Computed values

Ca4Mn2O7 [Cmce] (temperature: 1600) was studied in PET-OMat corrected by r²SCAN, by classical dynamics, where its linear thermal expansivity α averaged over 300–1600 K in molecular dynamics with a DFT-corrected ML force field equals 16.2 10⁻⁶/K. HfTi2N4 [Cmcm] (temperature: 1600) was studied in PET-MAD corrected by r²SCAN, by classical dynamics, where its linear thermal expansivity α averaged over 300–1600 K in molecular dynamics with a DFT-corrected ML force field equals 10.8 10⁻⁶/K.